1. tetragonal MgAg5Al2 in #139: r2SCAN transport spin polarization (negative if minority spins dominate) 0.00 %, min. plasma freq. over all directions 7.17 eV, ħω_p (largest principal component) 7.65 eV, ρλ product 11.7 10⁻¹⁶ Ω m², ρλ figure of merit along the optimum axis 10.9 10⁻¹⁶ Ω m², worst-axis ρλ product 12.2 10⁻¹⁶ Ω m²
2. V2MoRe in Fm-3m: r2SCAN transport spin polarization (negative if minority spins dominate) 0.00 %, min. plasma freq. over all directions 7.04 eV, ħω_p (largest principal component) 7.04 eV, ρλ product 8.0 10⁻¹⁶ Ω m², ρλ figure of merit along the optimum axis 8.0 10⁻¹⁶ Ω m², worst-axis ρλ product 8.0 10⁻¹⁶ Ω m²
3. trigonal Cu2Al3 in #164: r2SCAN transport spin polarization (negative if minority spins dominate) 0.00 %, min. plasma freq. over all directions 5.79 eV, ħω_p (largest principal component) 6.42 eV, ρλ product 14.0 10⁻¹⁶ Ω m², ρλ figure of merit along the optimum axis 13.3 10⁻¹⁶ Ω m², worst-axis ρλ product 15.5 10⁻¹⁶ Ω m²
4. rhombohedral Hf2Te3 in #148: r2SCAN+rVV10 transport spin polarization (negative if minority spins dominate) 0.00 %, rms group velocity of electrons at the Fermi energy 4.59 10⁵ m/s, min. plasma freq. over all directions 0.78 eV, ρλ product 32.0 10⁻¹⁶ Ω m², ρλ figure of merit along the optimum axis 22.1 10⁻¹⁶ Ω m², worst-axis ρλ product 300.2 10⁻¹⁶ Ω m²
5. trigonal InSn2Te3 in #164: r2SCAN+rVV10 transport spin polarization (negative if minority spins dominate) 0.00 %, rms group velocity of electrons at the Fermi energy 7.38 10⁵ m/s, min. plasma freq. over all directions 3.65 eV, ρλ product 26.6 10⁻¹⁶ Ω m², ρλ figure of merit along the optimum axis 23.5 10⁻¹⁶ Ω m², worst-axis ρλ product 28.5 10⁻¹⁶ Ω m²
6. orthorhombic NbNiB2 in #62: r2SCAN transport spin polarization (negative if minority spins dominate) 0.00 %, min. plasma freq. over all directions 1.92 eV, ħω_p (largest principal component) 3.63 eV, ρλ product 22.6 10⁻¹⁶ Ω m², ρλ figure of merit along the optimum axis 15.3 10⁻¹⁶ Ω m², worst-axis ρλ product 48.2 10⁻¹⁶ Ω m²
7. orthorhombic Zr2Zn2Al in #65: r2SCAN transport spin polarization (negative if minority spins dominate) 0.00 %, min. plasma freq. over all directions 2.74 eV, ħω_p (largest principal component) 3.77 eV, ρλ product 20.9 10⁻¹⁶ Ω m², ρλ figure of merit along the optimum axis 14.9 10⁻¹⁶ Ω m², worst-axis ρλ product 26.4 10⁻¹⁶ Ω m²
8. cubic Hf2MoIr in #225: r2SCAN transport spin polarization (negative if minority spins dominate) 0.00 %, min. plasma freq. over all directions 5.36 eV, ħω_p (largest principal component) 5.36 eV, ρλ product 9.3 10⁻¹⁶ Ω m², ρλ figure of merit along the optimum axis 9.3 10⁻¹⁶ Ω m², worst-axis ρλ product 9.3 10⁻¹⁶ Ω m²
9. rhombohedral Mg2NiZn3 in #166: r2SCAN transport spin polarization (negative if minority spins dominate) 0.00 %, min. plasma freq. over all directions 5.33 eV, ħω_p (largest principal component) 5.85 eV, ρλ product 12.6 10⁻¹⁶ Ω m², ρλ figure of merit along the optimum axis 11.7 10⁻¹⁶ Ω m², worst-axis ρλ product 14.9 10⁻¹⁶ Ω m²
10. Sn4As3 in I-43d: r2SCAN+rVV10 transport spin polarization (negative if minority spins dominate) 0.00 %, rms group velocity of electrons at the Fermi energy 4.59 10⁵ m/s, min. plasma freq. over all directions 3.85 eV, ρλ product 17.6 10⁻¹⁶ Ω m², ρλ figure of merit along the optimum axis 17.6 10⁻¹⁶ Ω m², worst-axis ρλ product 17.6 10⁻¹⁶ Ω m²
11. Rh3Tl2S2 in R-3m: r2SCAN transport spin polarization (negative if minority spins dominate) 0.00 %, min. plasma freq. over all directions 2.87 eV, ħω_p (largest principal component) 3.12 eV, ρλ product 19.3 10⁻¹⁶ Ω m², ρλ figure of merit along the optimum axis 17.5 10⁻¹⁶ Ω m², worst-axis ρλ product 20.4 10⁻¹⁶ Ω m²
12. monoclinic AcPd2Si2 in #15: r2SCAN transport spin polarization (negative if minority spins dominate) 0.00 %, min. plasma freq. over all directions 2.48 eV, ħω_p (largest principal component) 4.35 eV, ρλ product 19.0 10⁻¹⁶ Ω m², ρλ figure of merit along the optimum axis 14.4 10⁻¹⁶ Ω m², worst-axis ρλ product 33.4 10⁻¹⁶ Ω m²
13. Ta2Rh3Ge in P63/mmc: r2SCAN transport spin polarization (negative if minority spins dominate) 0.00 %, min. plasma freq. over all directions 3.26 eV, ħω_p (largest principal component) 3.70 eV, ρλ product 15.1 10⁻¹⁶ Ω m², ρλ figure of merit along the optimum axis 12.5 10⁻¹⁶ Ω m², worst-axis ρλ product 16.8 10⁻¹⁶ Ω m²
14. orthorhombic Y2Ni2Sn in #71: r2SCAN transport spin polarization (negative if minority spins dominate) 0.00 %, min. plasma freq. over all directions 2.91 eV, ħω_p (largest principal component) 4.04 eV, ρλ product 15.9 10⁻¹⁶ Ω m², ρλ figure of merit along the optimum axis 13.8 10⁻¹⁶ Ω m², worst-axis ρλ product 22.2 10⁻¹⁶ Ω m²
15. tetragonal MgTc in #129: r2SCAN+rVV10 transport spin polarization (negative if minority spins dominate) 0.00 %, rms group velocity of electrons at the Fermi energy 5.48 10⁵ m/s, min. plasma freq. over all directions 1.67 eV, ρλ product 15.0 10⁻¹⁶ Ω m², ρλ figure of merit along the optimum axis 10.6 10⁻¹⁶ Ω m², worst-axis ρλ product 92.4 10⁻¹⁶ Ω m²
16. rhombohedral GaZr4Se8 in #166: r2SCAN+rVV10 transport spin polarization (negative if minority spins dominate) 0.00 %, rms group velocity of electrons at the Fermi energy 3.55 10⁵ m/s, min. plasma freq. over all directions 0.84 eV, ρλ product 41.5 10⁻¹⁶ Ω m², ρλ figure of merit along the optimum axis 29.6 10⁻¹⁶ Ω m², worst-axis ρλ product 213.7 10⁻¹⁶ Ω m²
17. tetragonal Y4AsSe3 in #139: r2SCAN transport spin polarization (negative if minority spins dominate) 0.00 %, min. plasma freq. over all directions 3.64 eV, ħω_p (largest principal component) 5.59 eV, ρλ product 15.8 10⁻¹⁶ Ω m², ρλ figure of merit along the optimum axis 13.1 10⁻¹⁶ Ω m², worst-axis ρλ product 26.9 10⁻¹⁶ Ω m²
18. alpha-titanium: r2SCAN transport spin polarization (negative if minority spins dominate) 0.00 %, min. plasma freq. over all directions 3.86 eV, ħω_p (largest principal component) 4.17 eV, ρλ product 11.8 10⁻¹⁶ Ω m², ρλ figure of merit along the optimum axis 10.2 10⁻¹⁶ Ω m², worst-axis ρλ product 12.9 10⁻¹⁶ Ω m²
19. HgGeS in Pmmn: r2SCAN+rVV10 transport spin polarization (negative if minority spins dominate) 0.00 %, rms group velocity of electrons at the Fermi energy 4.75 10⁵ m/s, min. plasma freq. over all directions 0.98 eV, ρλ product 186.6 10⁻¹⁶ Ω m², ρλ figure of merit along the optimum axis 146.0 10⁻¹⁶ Ω m², worst-axis ρλ product 230.2 10⁻¹⁶ Ω m²
20. Ni4GeSi3 in P21/m: r2SCAN transport spin polarization (negative if minority spins dominate) 0.00 %, min. plasma freq. over all directions 4.65 eV, ħω_p (largest principal component) 5.59 eV, ρλ product 13.2 10⁻¹⁶ Ω m², ρλ figure of merit along the optimum axis 10.9 10⁻¹⁶ Ω m², worst-axis ρλ product 16.7 10⁻¹⁶ Ω m²
21. Pt5Se4 in P21/c: r2SCAN transport spin polarization (negative if minority spins dominate) 0.00 %, min. plasma freq. over all directions 2.80 eV, ħω_p (largest principal component) 3.48 eV, ρλ product 24.8 10⁻¹⁶ Ω m², ρλ figure of merit along the optimum axis 22.4 10⁻¹⁶ Ω m², worst-axis ρλ product 28.9 10⁻¹⁶ Ω m²
22. CoBe2 in Cmcm: r2SCAN transport spin polarization (negative if minority spins dominate) 0.00 %, min. plasma freq. over all directions 3.79 eV, ħω_p (largest principal component) 6.40 eV, ρλ product 10.7 10⁻¹⁶ Ω m², ρλ figure of merit along the optimum axis 6.7 10⁻¹⁶ Ω m², worst-axis ρλ product 16.3 10⁻¹⁶ Ω m²
23. B2 ZrRu: r2SCAN transport spin polarization (negative if minority spins dominate) 0.00 %, min. plasma freq. over all directions 4.84 eV, ħω_p (largest principal component) 4.84 eV, ρλ product 17.4 10⁻¹⁶ Ω m², ρλ figure of merit along the optimum axis 17.4 10⁻¹⁶ Ω m², worst-axis ρλ product 17.4 10⁻¹⁶ Ω m²
24. Ta2Be in I4/mcm: r2SCAN transport spin polarization (negative if minority spins dominate) 0.00 %, min. plasma freq. over all directions 3.83 eV, ħω_p (largest principal component) 4.82 eV, ρλ product 12.3 10⁻¹⁶ Ω m², ρλ figure of merit along the optimum axis 9.3 10⁻¹⁶ Ω m², worst-axis ρλ product 14.6 10⁻¹⁶ Ω m²